Computed values

Compound & Symmetry & System & expt. & Functional & Remark & Result \\
\hline
TiAs & #225 & - & - & DFT (PBE) & - & density of electronic states g(E) within roughly 0.2 eV on either side of the Fermi level 0.801 states/eV per atom; mean magnitude of the group velocity on the Fermi surface 4.265 10⁵ m/s \\
Ru$_2$ClBr$_5$ & #38 & uniaxial [100] strain of -1% & - & PBE+D3(BJ) & - & density of electronic states g(E) within roughly 0.2 eV on either side of the Fermi level 0.716 states/eV per atom; ΔE vs. the undeformed cell 0.527 meV/atom; σ (uniaxial, tension positive) -0.863 GPa \\
TiTe$_2$ & - & 2D form & - & DFT (PBEsol) & - & density of electronic states g(E) within roughly 0.2 eV on either side of the Fermi level 0.475 states/eV per atom \\
Na & Im-3m & - & plasma energy 5.71 eV (bcc, optical) & DFT (LDA) & - & density of electronic states g(E) within roughly 0.2 eV on either side of the Fermi level 0.427 states/eV per atom; mean magnitude of the group velocity on the Fermi surface 11.21 10⁵ m/s; intraband plasma frequency ω$_p$ (isotropic average) 6.298 eV; product of resistivity and electron mean free path, averaged over directions 13.16 10⁻¹⁶ Ω m² \\
AgLiTa2S6 & Cmmm & at 1.5 GPa & - & DFT (r2SCAN) & - & density of electronic states g(E) within roughly 0.2 eV on either side of the Fermi level 0.160 states/eV per atom \\
SrPbRu2O6 & I-42m & +2.4% biaxial strain in the (100) plane & - & DFT (PBE) & - & density of electronic states g(E) within roughly 0.2 eV on either side of the Fermi level 0.477 states/eV per atom; spin polarisation in the vicinity of the Fermi level -34.33 %; highest spin moment of any atom 1.295 μB; ΔE vs. the undeformed cell 10.45 meV/atom; average in-plane stress (σ$_{xx}$ + σ$_{yy}$)/2 (tensile > 0) 5.730 GPa \\
IrAsF & #156 & pressure: 2 GPa & - & DFT (LDA) & - & density of electronic states g(E) within roughly 0.2 eV on either side of the Fermi level 0.970 states/eV per atom; mean magnitude of the group velocity on the Fermi surface 2.230 10⁵ m/s \\
RhTe$_2$ & #58 & - & - & DFT (r2SCAN) & doubtful: the average over energy may be far from the value at the Fermi level itself, and can even change the other way & density of electronic states g(E) within roughly 0.2 eV on either side of the Fermi level 0.733 states/eV per atom \\
Pd$_2$SnGe & #31 & uniaxial [100] strain of -1% & - & rVV10 & - & density of electronic states g(E) within roughly 0.2 eV on either side of the Fermi level 0.284 states/eV per atom; ΔE vs. the undeformed cell 0.249 meV/atom; σ (uniaxial, tension positive) -0.381 GPa \\
HfNbTi$_2$Si$_4$ & #47 & under biaxial strain of +1.6% in the (100) plane & - & DFT (PBEsol) & - & density of electronic states g(E) within roughly 0.2 eV on either side of the Fermi level 0.585 states/eV per atom; ΔE vs. the undeformed cell 4.819 meV/atom; average in-plane stress (σ$_{xx}$ + σ$_{yy}$)/2 (tensile > 0) 3.236 GPa \\
In2AlN2As & Imm2 & - & - & DFT (r2SCAN) & - & density of electronic states g(E) within roughly 0.2 eV on either side of the Fermi level 0.018 states/eV per atom \\
Pb$_2$NbTiO$_6$ & #123 & - & - & WC & - & density of electronic states g(E) within roughly 0.2 eV on either side of the Fermi level 0.256 states/eV per atom \\
TaReS$_2$Te$_2$ & #187 & - & - & DFT (PBEsol) & - & density of electronic states g(E) within roughly 0.2 eV on either side of the Fermi level 0.581 states/eV per atom \\
BiAlPAs & #25 & - & - & RPBE & doubtful & density of electronic states g(E) within roughly 0.2 eV on either side of the Fermi level 0.160 states/eV per atom \\
Zr$_2$Ni & #140 & pressure: 4 GPa & - & AM05 & - & density of electronic states g(E) within roughly 0.2 eV on either side of the Fermi level 0.985 states/eV per atom \\
HfPd5 & F-43m & at 10 GPa & - & r2SCAN+rVV10 & - & density of electronic states g(E) within roughly 0.2 eV on either side of the Fermi level 0.619 states/eV per atom \\